Formula	Symmetry	Case	Method	Result
Pd2Pt2CoNi	P4mm	1/1 SL	OFR2	N(E) within ~0.4 eV of E_F 1.089 states/eV per atom; spin polarization ratio near the Fermi energy -47.53 %; maximum spin magnetic moment on a single atom 2.072 Bohr magnetons
NbWIr6	P-6m2	1 + 1 superlattice	rSCAN	N(E) within ~0.4 eV of E_F 0.460 states/eV per atom